DFT results

hafnium germanate in Cmmm, Vac_{Hf}^{0} defect, -0.8% biaxial strain in the (010) plane of the ordered structure, 24-atom supercell / DFT-PBEsol / average outward breathing displacement of the defect's nearest neighbours 0.061 Å / maximum atomic displacement in the host lattice 0.218 Å
InBPAs in P3m1, Vac_{In}^{0} defect, 36-atom supercell / DFT-PBEsol / average outward breathing displacement of the defect's nearest neighbours -0.396 Å / maximum atomic displacement in the host lattice 0.563 Å